DFT results

| formula | system | theory | remark | change in adsorption energy from the clean surface (positive if weaker) [eV] |
|---|---|---|---|---|
| NH2NH adsorbed on Rh(211) precovered with 1.7 (MeCp) per nm² | 1.78 nm² cell | RPBE//rev-vdW-DF2 | the same calculation in rev-vdW-DF2 missed its lab check on clean surfaces; the layer has a lower arrangement that the search missed; the clean surface was searched harder than the layer; the clean surface's cell may differ in width | 0.05 |
| HCO adsorbed on Ru(0001) precovered with 4.9 C2H5 per nm² | 1.02 nm² cell | r²SCAN+rVV10//rev-vdW-DF2 | the same calculation in rev-vdW-DF2 missed its lab check on clean surfaces; an adsorbed state may be short-lived; the layer has a lower arrangement that the search missed; the search may have missed a lower arrangement of the layer | 0.06 |
| adsorbed SiH2CH3 on the Si-terminated CoSi2(111) slab with a preadsorbed iPr-amd coverage of 1.3 nm⁻² | 1.49 nm² cell, iPr-amd: N,N'-diisopropylacetamidinate | RPBE//rev-vdW-DF2 | the same calculation in rev-vdW-DF2 missed its lab check on clean surfaces; the clean surface's cell may differ in width | 0.93 |
| Mo((CH3)3CN)2(N(CH3)2)2 adsorbed on Mo(321) precovered with 7.8 O per nm² | A = 1.67 nm² | RPBE//rev-vdW-DF2 | the same calculation in rev-vdW-DF2 missed its lab check on clean surfaces; the layer rearranges into a higher form than its reference, and a lower one may exist; it may split as it lands; an adsorbed state may be short-lived | 2.29 |
| SiHCl2* on C6H6-precovered Si-terminated t-MoSi2(112) (1.8 C6H6 per nm²) | A = 1.65 nm² | RPBE//rev-vdW-DF2 | the same calculation in rev-vdW-DF2 missed its lab check on clean surfaces; an adsorbed state may be short-lived; the clean surface's cell may differ in width | 0.31 |
| SiH2Cl2/NiSi(111) adsorption system (Ni/Si-terminated, 7.8 Ni/nm² preadsorbed) | A = 1.16 nm² | rev-vdW-DF2 | this method missed its lab check on clean surfaces; a pose with a barely broken bond is lower; an adsorbed state may be short-lived; it may split as it lands; it binds differently on the clean surface | -1.41 |
| IrF6 adsorbed on the Ir(211) surface precovered with 11.0 × 10^14 F atoms/cm² | A = 1.09 nm² | RPBE//rev-vdW-DF2 | the same calculation in rev-vdW-DF2 missed its lab check on clean surfaces; the layer rearranges into a higher form than its reference, and a lower one may exist; an adsorbed state may be short-lived; it binds differently on the clean surface | 3.13 |
| Ti(CH3)2Cp2 adsorbed on Si-terminated C54-TiSi2(111) precovered with 8.8 Cl per nm² | 1.82 nm² cell | optB88-vdW//rev-vdW-DF2 | the same calculation in rev-vdW-DF2 missed its lab check on clean surfaces; the surface itself rearranges; the layer rearranges into a lower form than its reference; may include a further rebuilding of the surface; it binds differently on the clean surface | -0.17 |
| AlH3(N(CH3)3) adsorbed on Al-terminated RuAl(100) precovered with 3.1 (Cp) per nm² | A = 1.61 nm² | r²SCAN+rVV10//rev-vdW-DF2 | the same calculation in rev-vdW-DF2 missed its lab check on clean surfaces; the clean surface's cell may differ in width | 0.95 |
| Si2H6 adsorbed on Si-terminated TaSi2(10-12) precovered with 15.7 F per nm² | 1.53 nm² cell | optB88-vdW//rev-vdW-DF2 | the same calculation in rev-vdW-DF2 missed its lab check on clean surfaces; the surface itself rearranges; the layer rearranges into a lower form than its reference; it may split as it lands; an adsorbate has partly split; the layer has a lower arrangement that the search missed; the search may have missed a lower arrangement of the layer; may include a further rebuilding of the surface; it binds differently on the clean surface | 0.62 |
| Ni(CH2CHCH2)Cp adsorbed on Ni-terminated δ-Ni2Si(100) (axes b < a < c) precovered with 5.7 CH3 per nm² | A = 1.05 nm² | RPBE//rev-vdW-DF2 | the same calculation in rev-vdW-DF2 missed its lab check on clean surfaces; it binds differently on the clean surface | 1.96 |
| Sc(Me-amd)Cp2 adsorbed on Al/Sc-terminated Al3Sc(111) precovered with 6.9 CH3 per nm² | 2.03 nm² cell, Me-amd: N,N'-dimethylacetamidinate | rev-vdW-DF2 | this method missed its lab check on clean surfaces; it binds differently on the clean surface | 0.57 |
| Si2Cl6/CoSi(100) (Co/Si termination, acac precoverage 2.6 × 10¹⁴ cm⁻²) | 1.56 nm² cell, acac: acetylacetonate | optB88-vdW//rev-vdW-DF2 | the same calculation in rev-vdW-DF2 missed its lab check on clean surfaces; an adsorbed state may be short-lived; the clean surface's cell may differ in width; it binds differently on the clean surface | 1.01 |
| Si2Cl6* on Mo3Si(110) (Si-terminated) with 7.4 Cl per nm² pre-adsorbed | A = 1.35 nm² | RPBE//rev-vdW-DF2 | the same calculation in rev-vdW-DF2 missed its lab check on clean surfaces; it binds differently on the clean surface | -0.60 |